crystal & space group & system & method & outer atoms move out from slab middle (Pd) [Å] \\
\hline
NiPd3(100) surface & P4/mmm, no. 123 & outermost layer a half layer of Pd, subsurface NiPd & DFT-r2SCAN & -0.10 \\